1. wurtzite aluminum nitride in P6$_3$mc, Ge$_{Al}$–Ga$_{Al}$, charge 0, spin 1/2, about Cs symmetry: HSE06 (remark: this charge is never the stable one) net spin on all the Al atoms 0.18 electrons, net spin on all the Ga atoms 0.00 electrons, net spin on all the Ge atoms 0.28 electrons, net spin on all the N atoms 0.54 electrons
2. α-aluminum oxide in R$\bar{3}$c, Hf$_{Al}$–Ge$_{Al}$, charge +1, spin 1/2, about C3 symmetry: r²SCAN on HSE06 geometries (remark: this charge is never the stable one) net spin on all the Al atoms 0.02 electrons, net spin on all the Ge atoms 0.40 electrons, net spin on all the Hf atoms 0.02 electrons, net spin on all the O atoms 0.56 electrons